Simulation summary

ωB97X-D3(BJ) gives the gas-phase protonolysis TS for RuCl2(CO)3 + N2H4 → Ru(NH2NH)Cl(CO)3 + HCl (step 2 of 2 on the singlet surface) a Ru-Cl distance (bond that the reaction breaks) of 4.24 Å, a Ru-Cl Mayer bond order (bond that the reaction breaks) of 0.00, a H-N distance (bond that the reaction breaks) of 2.43 Å, a H-N Mayer bond order (bond that the reaction breaks) of 0.00, a Ru-N distance (bond that the reaction forms) of 2.06 Å and a Ru-N Mayer bond order (bond that the reaction forms) of 1.28.
ωB97X-D3(BJ) predicts that the gas-phase ligand exchange Ru(MeCp)2 + AlCl3 → Ru(MeCp)Cl + Al(MeCp)Cl2 has a Ru-Cl distance (new bond in the first product) of 2.26 Å, a Ru-Cl Mayer bond order (new bond in the first product) of 0.88, a Hirshfeld charge on the Ru in the first product of 0.32 e, a Al-C distance (new bond in the second product) of 2.19 Å, a Al-C Mayer bond order (new bond in the second product) of 2.15 and a Hirshfeld charge on the Al in the second product of 0.46 e.
ωB97X-D3(BJ) predicts that the gas-phase silylation RuCl4 + SiH2Cl2 → Ru(SiHCl2)Cl3 + HCl (remark: a ground state's spin is unsure) has a Ru-Cl distance (reacting bond in the first reactant) of 2.16 Å, a Ru-Cl Mayer bond order (reacting bond in the first reactant) of 1.10 and a Hirshfeld charge on the Ru in the first reactant of 0.51 e.
ωB97X-D3(BJ) predicts that the activated complex through which RuHCl(CO)3 and SiH4 exchange ligands in the gas phase to form RuH2(CO)3 and SiH3Cl (singlet reaction channel) has a Ru-Cl distance (breaking bond) of 2.48 Å, a Ru-Cl Mayer bond order (breaking bond) of 0.49, a Si-H distance (breaking bond) of 1.85 Å, a Si-H Mayer bond order (breaking bond) of 0.32, a Ru-H distance (forming bond) of 1.66 Å and a Ru-H Mayer bond order (forming bond) of 0.55.
ωB97X-D3(BJ) predicts that the gas-phase formation of RuH2Cl2 and HCl from RuHCl3 and H2 by protonolysis (remark: a ground state's spin is unsure) has a Ru-Cl distance (reacting bond in the first reactant) of 2.16 Å, a Ru-Cl Mayer bond order (reacting bond in the first reactant) of 1.07 and a Hirshfeld charge on the Ru in the first reactant of 0.44 e.